DFT results

Formula, System, Functional, Remark, Stable charge across the gap of SnO [e]
an O vacancy near the interface of amorphous Al2O3 on SnO(001), 2.7 Å into the SnO from interface 1, r²SCAN+rVV10, one site in one model; shallow levels aren't counted; includes a wider rearrangement of the stack; a lower state of another sort isn't counted, 2